{"compound": "TiNb2Co4Al5", "space_group": "Pm", "method": "optB88-vdW", "remark": "doubtful: it includes the strain energy of another functional's geometry", "Ti3Co4Al5–Nb3Co4Al5 mixing energy (Pm endmembers as reference) [meV/atom]": -6.792}